First-principles data

r2SCAN gives rhombohedral LaLi$_2$CsI$_6$ [R3, rhombohedral] a volume of 41.2 Å³/atom.

HSE06 predicts that orthorhombic CuNiBa$_2$ [Amm2, orthorhombic] (cell parameters taken from Ba$_2$PtCu) has a theoretical band gap of 0.00 eV.

r2SCAN predicts that HgCdSe2 [P3m1] has a lowest optical phonon at the zone centre (negative if imaginary) of 19.10 cm⁻¹.

HSE06 gives monoclinic Cd$_2$MgSbClI$_2$ [Pm, monoclinic] an electron effective mass of 0.24 m_e.

LDA gives monoclinic V$_2$CdMgO$_7$ [C2, monoclinic] a volume of 12.4 Å³/atom.

HSE06 predicts that trigonal AlGa$_2$BP$_4$ [P3m1, trigonal] has a volume of 18.2 Å³/atom.

HSE06 gives hexagonal ScP$_2$ [P6/mmm, hexagonal] a volume of 16.6 Å³/atom.

r2SCAN gives RbNa2H2F [I4/mmm] an electron effective mass of 1.14 m_e.

PBEsol+DMFT predicts that rhombohedral CuNaF$_2$ [R$\bar{3}$m, rhombohedral] has a largest lasting moment of a d shell in the paramagnet of 0.007 μB and a largest instantaneous moment of a d shell of 0.328 μB.

rVV10 predicts that hexagonal VMoS$_2$Se$_2$ [P$\bar{6}$m2, hexagonal] has an elastic constant C13 of 16.34 GPa, an elastic constant C33 of 49.95 GPa, an elastic constant C44 of 11.67 GPa, a largest spin moment on one atom of 0.766 μB and a Poisson's ratio (Hill average) of 0.257.

PBEsol gives NbOsSb [F-43m] a Poisson's ratio (Hill average) of 0.331, a longitudinal speed of sound in a polycrystal of 5.100 km/s, a transverse speed of sound in a polycrystal of 2.564 km/s and an elastic Debye temperature of 317.8 K.

MACE-MPA-0 (machine-learned potential) predicts that rhombohedral AlPd$_3$Ca$_2$ [R$\bar{3}$m, rhombohedral] has a lowest optical phonon at the zone centre (negative if imaginary) of 72.45 cm⁻¹.

PBEsol predicts that orthorhombic AgGe [Cmcm, orthorhombic] has an electron-phonon coupling constant λ of 0.828 and an electrons' mean free path at 300 K of 6.221 nm.

r2SCAN+D3(BJ) gives monoclinic Sn$_3$S$_4$Se$_2$ [Cm, monoclinic] a theoretical band gap of 1.31 eV.

r2SCAN gives trigonal Al$_3$B$_3$As$_4$Sb$_2$ [P3m1, trigonal] (under biaxial strain of -1.5% in the (0001) plane) a lowest optical phonon at the zone centre (negative if imaginary) of 42.78 cm⁻¹.

HSE06+D3 predicts that orthorhombic H$_2$HgNCl [Pmma, orthorhombic] (-0.5% axial strain in the [010] direction) (remark: without LO-TO splitting) has a highest zone-center phonon of 3403 cm-1.